DFT results

ωB97M-V//ωB97X-D3(BJ) predicts that gaseous SnMe3I (name: iodotrimethyltin) has a I 5p share of the orbital emptied by vertical ionization of 88 %, a C 2p share of the orbital emptied by vertical ionization of 9 % and a root-mean-square radius of the orbital emptied by vertical ionization of 1.9 Å.

ωB97M-V//ωB97X-D3(BJ) gives gaseous HOI (name: hypoiodous acid) a I 5p share of the orbital emptied by vertical ionization of 79 %, a O 2p share of the orbital emptied by vertical ionization of 21 % and a root-mean-square radius of the orbital emptied by vertical ionization of 1.6 Å.

ωB97M-V//ωB97X-D3(BJ) predicts that gaseous SiFI (name: fluoroiodosilylene) has a I 5p share of the orbital emptied by vertical ionization of 50 %, a Si 3s share of the orbital emptied by vertical ionization of 23 %, a Si 3p share of the orbital emptied by vertical ionization of 19 %, a F 2p share of the orbital emptied by vertical ionization of 4 % and a root-mean-square radius of the orbital emptied by vertical ionization of 2.0 Å.

ωB97M-V//ωB97X-D3(BJ) predicts that gaseous TaCl4I (name: tetrachloroiodotantalum) has a I 5p share of the orbital emptied by vertical ionization of 82 %, a Cl 3p share of the orbital emptied by vertical ionization of 17 % and a root-mean-square radius of the orbital emptied by vertical ionization of 1.9 Å.

ωB97M-V//ωB97X-D3(BJ) predicts that gaseous AlFI2 (name: fluorodiiodoaluminium) has a I 5p share of the orbital emptied by vertical ionization of 99 % and a root-mean-square radius of the orbital emptied by vertical ionization of 2.5 Å.

ωB97M-V//ωB97X-D3(BJ) gives gaseous CrO2I2 (name: diiododioxochromium) (remark: spin-contaminated) a I 5p share of the orbital emptied by vertical ionization of 97 % and a root-mean-square radius of the orbital emptied by vertical ionization of 2.5 Å.

ωB97M-V//ωB97X-D3(BJ) predicts that gaseous SnCl2I2 (name: dichlorodiiodotin) has a I 5p share of the orbital emptied by vertical ionization of 98 % and a root-mean-square radius of the orbital emptied by vertical ionization of 2.2 Å.

ωB97M-V//ωB97X-D3(BJ) gives gaseous SnFI2 (name: fluorodiiodotin) a I 5p share of the orbital emptied by vertical ionization of 44 %, a Sn 5p share of the orbital emptied by vertical ionization of 24 %, a Sn 5s share of the orbital emptied by vertical ionization of 23 %, a F 2p share of the orbital emptied by vertical ionization of 5 % and a root-mean-square radius of the orbital emptied by vertical ionization of 2.4 Å.

ωB97M-V//ωB97X-D3(BJ) gives gaseous GaMeI2 (name: diiodo(methyl)gallium) a I 5p share of the orbital emptied by vertical ionization of 98 % and a root-mean-square radius of the orbital emptied by vertical ionization of 2.2 Å.

ωB97M-V//ωB97X-D3(BJ) gives gaseous RhOI (name: iodooxorhodium) (remark: spin-contaminated) a I 5p share of the orbital emptied by vertical ionization of 86 %, a Rh 4d share of the orbital emptied by vertical ionization of 12 % and a root-mean-square radius of the orbital emptied by vertical ionization of 1.7 Å.

ωB97M-V//ωB97X-D3(BJ) predicts that gaseous GeMe3I (name: iodotrimethylgermane) has a I 5p share of the orbital emptied by vertical ionization of 91 %, a C 2p share of the orbital emptied by vertical ionization of 6 % and a root-mean-square radius of the orbital emptied by vertical ionization of 1.7 Å.

ωB97M-V//ωB97X-D3(BJ) predicts that gaseous SiH2ClI (name: chloroiodosilane) has a I 5p share of the orbital emptied by vertical ionization of 92 %, a H 1s share of the orbital emptied by vertical ionization of 7 % and a root-mean-square radius of the orbital emptied by vertical ionization of 1.6 Å.

ωB97M-V//ωB97X-D3(BJ) predicts that gaseous BBr2I (name: dibromoiodoborane) has a I 5p share of the orbital emptied by vertical ionization of 83 %, a Br 4p share of the orbital emptied by vertical ionization of 16 % and a root-mean-square radius of the orbital emptied by vertical ionization of 1.9 Å.

ωB97M-V//ωB97X-D3(BJ) predicts that gaseous [LiI]2 (name: lithium iodide dimer) has a I 5p share of the orbital emptied by vertical ionization of 100 % and a root-mean-square radius of the orbital emptied by vertical ionization of 2.5 Å.

ωB97M-V//ωB97X-D3(BJ) gives gaseous GaCl2I (name: dichloroiodogallium) a I 5p share of the orbital emptied by vertical ionization of 93 %, a Cl 3p share of the orbital emptied by vertical ionization of 5 % and a root-mean-square radius of the orbital emptied by vertical ionization of 1.6 Å.

ωB97M-V//ωB97X-D3(BJ) predicts that gaseous NbI5 (name: niobium pentaiodide) has a I 5p share of the orbital emptied by vertical ionization of 100 % and a root-mean-square radius of the orbital emptied by vertical ionization of 2.6 Å.